Calculations on LaScH₂I₄ in C2/m, #12 with HSE06+D3 yield an excess enthalpy over a mechanical mixture of P63/mmc LaHI₂ and P63/mmc ScHI₂ of 30.68 meV per atom.
Calculations on the (010) CsHgFCl₂ surface in P2₁/m, #11 (d_slab = 6.7 Å) with sX-LDA (remark: doubtful: the cells may differ in a second way, such as a distortion that only some of them made, so their differences needn't come from the stated change) yield a calculated minimum direct band gap of 4.319 eV.
With DFT (PBEsol), we obtain for Mg₄Sc₅Al in P4/mmm, #123 a volume per atom of 22 Å³/atom.
Calculations on a two-dimensional (2D) nanosheet of W₃Mo₂S₇Se₃ in Cm, #8 (2 monolayers) with r2SCAN+D3(BJ) yield a cleaving energy of 0.5 J m-2.
With DFT (PBEsol), we obtain for the (010) CdHg₄STe₄ surface in Imm2, #44 (d_slab = 11.3 Å) a valence band maximum below the vacuum level of 4.9 eV.
Calculations on I_Te (site 2 of 3) in monoclinic TaTe₂ in C2/m, #12 (substitution level 1/18) with PET-OMat-S (machine-learned potential) (remark: doubtful: it includes the strain energy of another functional's geometry) yield an energy of substitution of 0.0 eV.
With r2SCAN meta-GGA, we obtain for the (10-11) surface of Mg8ScPt6 in R-3 (12.3 Å film) a DOS near E_F (about ±0.2 eV) of 0.382 states/eV per atom.
With SCAN+rVV10, we obtain for the (112̄0) Ti₄InSbN₂ surface in P6̄m2, #187 (d_slab = 7.9 Å) (remark: doubtful: it includes the strain energy of another functional's geometry) a γ_surf of 1.8 J m-2.
With HSE06 hybrid DFT, we obtain for NbCo₂Ni₂Ag in Imm2, #44 (remark: doubtful: it includes the strain energy of another functional's geometry) a ΔE_f of 0.0 eV atom⁻¹.
With DFT (PBEsol), we obtain for the (101̄0) NbV₅ surface in P3̄m1, #164 (d_slab = 7.4 Å) a γ_surf of 2.8 J m-2.
With PET-OMat-S (machine-learned potential), we obtain for TaPt₈ in I4/mmm, #139 a K_0 of 246 GPa.
With r2SCAN+D3(BJ), we obtain for v_O× (5-fold site) in Ba₂CuWO₆ in I4/mmm, #139 (30-site supercell) a net spin magnetization integrated over the cell of 1 μB and a maximum atom-resolved spin moment of 0.400 μB.
Calculations on Sn substituting for Ga (10-fold site) in MoGa5 in C2/c (1 in 30) with r2SCAN meta-GGA yield a DOS near E_F (about ±0.4 eV) of 0.278 states/eV per atom.
Calculations on Bi_Sb in Zr₅FeSb₃ in P6₃/mcm, #193 (substitution level 1/12) with DFT (PBEsol) (remark: doubtful: the cell may not be fully relaxed) yield a net spin magnetization integrated over the cell of 3.84 μB and a maximum atom-resolved spin moment of 1.152 μB.
With r2SCAN meta-GGA, we obtain for InGa3N2Sb2 in C2 a DOS near E_F (about ±0.4 eV) of 0.115 states/eV per atom.
Calculations on the (100) Ti₃Co surface in Imm2, #44 (d_slab = 4.3 Å) with DFT (PBEsol) yield a DOS near E_F (about ±0.2 eV) of 1.351 states/eV per atom, a near-E_F spin polarization of -2.82 % and a maximum atom-resolved spin moment of 0.479 μB.
Calculations on the (11-20) surface of Zr4C2TeSe in P-6m2 (3.5 Å film) with HSEsol (remark: doubtful: it includes the strain energy of another functional's geometry) yield a γ_surf of 1.6 J m-2.
With r2SCAN meta-GGA, we obtain for CrRh₂Sn in I4/mmm, #139 a DOS near E_F (about ±0.4 eV) of 0.511 states/eV per atom and a maximum atom-resolved spin moment of 3.228 μB.
With MS0, we obtain for Cs₂TlSb in P2₁/m, #11 (remark: doubtful: it includes the strain energy of another functional's geometry) a ΔE_f of -0.4 eV atom⁻¹.
Calculations on I_Te (next to 1 Cd and 3 Mg) in Mg₃Cd₃S₄Te₂ in P3m1, #156 (substitution level 1/8) with r2SCAN meta-GGA yield a lattice parameter a of 4.261 Å, a c-axis lattice parameter of 21.02 Å, an average distance from the dopant site to its 4 nearest neighbors of 2.977 Å and a lattice volume change on a per-atom basis of 1.086 %.
With DFT (PBEsol), we obtain for a (001)-oriented film of NiCu₃ (film thickness ca. 13 Å, Miller–Bravais indices {10-10} in the hexagonal parent, Fe substitution at the outermost Cu positions) an electron work function of 4.5 eV.
With HSE06 hybrid DFT, we obtain for CaRu₂BSi₂ in P4/mmm, #123 a calculated VBM–CBM gap of 0.0 eV.
With PBEsol+U, we obtain for O_N in CaNiCN in P4/nmm, #129 (substitution level 1/8) a DOS near E_F (about ±0.4 eV) of 0.295 states/eV per atom.
With LDA (VWN), we obtain for V₄Mo in R3̄m, #166 a calculated VBM–CBM gap of 0.0 eV.